Calculated properties

Within Boltzmann equation in r²SCAN+rVV10, Sc₂Se₃ (Fddd) is found to have a share of the lattice thermal conductivity that is tunnelling between modes in r2SCAN with dispersion forces at 300 K of 5.69 %, a ratio of the best direction's lattice thermal conductivity to the worst's at 300 K by the Boltzmann equation in r2SCAN of 1.09, a lattice thermal conductivity in its worst direction at 300 K by the Boltzmann equation in r2SCAN of 4.37 W/(m K), a mean width of the phonons, as a share of their frequency, in r2SCAN with dispersion forces at 300 K of 1.3 % and a mean lattice thermal conductivity at 300 K by the Boltzmann equation in r2SCAN of 4.60 W/(m K).

Within AMSET without the carriers' screening of phonons (r²SCAN's bands fitted to HSE06's, with spin-orbit coupling), SnMgTl₂Te₄ (I4̄2m) is found to have a share of polar phonons in the pure crystal's scattering of holes at 600 K of 95 %, a ratio of the best axis's peak power factor with holes at 600 K by AMSET to the worst axis's at that doping of 2.3, a peak power factor with holes at 600 K by AMSET along the best axis of 4.4 μW/(cm K²), a conductivity with 10¹⁹ holes per cm³ at 600 K by AMSET of 24 S/cm and a mobility with 10¹⁹ holes per cm³ at 600 K by AMSET of 15 cm²/(V s).

Ga₄Bi₂O₉ (P2₁2₁2) (temperature: 900, bands: hse06, carriers: electrons, doping: 19) was studied in perturbation theory (r²SCAN), where its electronic permittivity, as AMSET was given it equals 4.3.

a (1 0 1)-oriented In₄Sb₃Se surface (I4̄2m) (another cut) was studied in r²SCAN+rVV10, where its surface energy equals 0.40 J/m2.

Within r²SCAN, stillwellite-type BaBPO₅ is found to have a formation energy of -2.91 eV/atom.

Within HSE06, forsterite (Mg2SiO4) (Pnma) is found to have a computed band gap of 6.70 eV. In the lab, Mg2SiO4 (Pnma) shows an optical gap of 7.5 eV (forsterite, single crystal, onset of absorption, possibly excitonic, band gap may be higher, optical transmission).

Within r²SCAN, Mo₂BiCsO₈ (Pccm) is found to have a formation energy of -2.06 eV/atom.

Within r²SCAN, CoSmSi (P4/nmm) is found to have a shear modulus of 48 GPa and a Young's modulus of 120 GPa.

Sc₂Ba₂O₅ (Pbam) was studied in an optimally tuned hybrid (PBE-based, with a spin-orbit correction), where its computed excess of the least direct gap over the band gap, by the optimally tuned hybrid equals 0.15 eV.

Within r²SCAN, SrGa2O4 (Pnma) is found to have a bulk modulus of 174 GPa.

Within r²SCAN, BiTeI (P3m1) is found to have an electronic permittivity by r2SCAN of 10.47. When BiTeI (P3m1) is measured, the electronic permittivity is 19 (in the basal plane).

MgLiNaGe (F4̄3m) was studied in r²SCAN+rVV10, where its net magnetic moment equals 0.00 μB/atom.

PdNi₃Si₄ (P2₁/m) was studied in r²SCAN, where its root-mean-square Fermi velocity equals 6.74 10⁵ m/s, its plasma frequency along a equals 5.43 eV, its plasma frequency along b equals 5.13 eV and its plasma frequency along c equals 4.37 eV.

Ga₅Sc₃O₁₂ (Ia3̄d) was studied in G0W0@r²SCAN (with r²SCAN's spin-orbit coupling added), where its computed least direct gap by G0W0 with spin-orbit coupling equals 6.28 eV and its computed excess of the least direct gap over the band gap by G0W0 with spin-orbit coupling equals 0.00 eV.

Within r²SCAN, ZnNi₅Fe₄ (P4/mmm) (remark: the magnetic order is undecided) is found to have a net magnetic moment of 1.44 μB/atom.

InRuSc₂ (Fm3̄m) (spin-orbit: if heavy) was studied in anisotropic Eliashberg theory in r²SCAN, where its superconducting temperature by anisotropic Eliashberg theory in r2SCAN, with any correction for spin-orbit coupling equals 0.0 K.

m-ZrO₂ was studied in r²SCAN+rVV10, where its largest acousto-optic figure of merit for longitudinal sound equals 3.22 10⁻¹⁵ s³/kg, its largest Brillouin figure n⁷p²/ρv equals 230.9 10⁻⁹ m² s/kg, its change of the mean refractive index with pressure equals 2.63 10⁻³ per GPa and its largest stress-optic coefficient equals 11.79 per TPa.

Within r²SCANh, ordered Mg₀.₈Hg₀.₂S (Cmc2₁) is found to have a volume of 23.2 Å³/atom.

Within PBEsol, a (2 0 3)-oriented MgTh surface (P4/nmm) is found to have a surface energy of 1.08 J/m2.

Cu2NiO2 (C2/c) was studied in r²SCAN, where its volume equals 12.4 Å³/atom.

Al₂MgGeN₄ (Pmn2₁) (temperature: 300, bands: hse06, carriers: holes, doping: 19) was studied in derived from AMSET without the carriers' screening of phonons (r²SCAN's bands fitted to HSE06's, with spin-orbit coupling), and from the phonons' Boltzmann equation (r²SCAN), where its peak figure of merit with holes at 300 K for the calculated lattice equals 0.0019.

Within r²SCAN, Ba₂OTe (P4/nmm) is found to have a lattice thermal conductivity along a at 300 K by the Boltzmann equation in r2SCAN of 3.14 W/(m K), a lattice thermal conductivity along b at 300 K by the Boltzmann equation in r2SCAN of 3.14 W/(m K), a lattice thermal conductivity along c at 300 K by the Boltzmann equation in r2SCAN of 1.39 W/(m K), a free path beyond which half of the heat is carried at 300 K by the Boltzmann equation in r2SCAN of 15.1 nm, a mean lattice thermal conductivity with one isotope of each element at 300 K by the Boltzmann equation in r2SCAN of 2.58 W/(m K) and a share of the heat-carrying phonons' scattering that is by four-phonon collisions at 300 K by the Boltzmann equation in r2SCAN of 16.9 %.

Within r²SCAN+rVV10, Pt₂Te₃ (R3̄m) is found to have a bulk modulus of 64 GPa.

Within r²SCAN, a (112̄0)-oriented Al₂MnSi surface (P6₃/mmc) is found to have a work function of 4.44 eV.

ordered CdSn₀.₅Si₀.₅N₂ (Pmn2₁) was studied in HSE06, where its computed band gap equals 1.39 eV.

Within r²SCAN+rVV10, Fe4Ir (I4/m) is found to have a net magnetic moment of 2.39 μB/atom.

Within r²SCAN+rVV10, NbTe4 (P4/mcc) is found to have a net magnetic moment of 0.00 μB/atom.

Within r²SCAN+rVV10, VLiCl₄ (C2/m) (remark: without scattering by spins) is found to have a lattice thermal conductivity along a at 300 K by the Boltzmann equation in r2SCAN of 1.19 W/(m K), a lattice thermal conductivity along b at 300 K by the Boltzmann equation in r2SCAN of 6.01 W/(m K), a lattice thermal conductivity along c at 300 K by the Boltzmann equation in r2SCAN of 2.24 W/(m K), a mean lattice thermal conductivity with one isotope of each element at 300 K by the Boltzmann equation in r2SCAN of 3.07 W/(m K) and a lattice thermal conductivity in its best direction at 300 K by the Boltzmann equation in r2SCAN of 6.01 W/(m K).

In₃Cd₂Li₃ (Immm) was studied in anisotropic Eliashberg theory in r²SCAN, where its superconducting temperature by anisotropic Eliashberg theory in r2SCAN, with any correction for spin-orbit coupling equals 0.7 K.

GaCuSeS (I2₁2₁2₁) was studied in r²SCAN+rVV10, where its net magnetic moment equals 0.00 μB/atom.

PbSe₂ (I4/mcm) was studied in Meep, on r²SCAN+rVV10, where its contrast of the mask's dense lines equals 93.0 % and its mask's difference in best focus between two pitches equals 11.5 nm.

NbTi₁₂Li₇O₃₀ (R3) was studied in r²SCANh, of the electrons alone, at long wavelengths, where its birefringence equals 0.059 and its refractive index equals 2.247.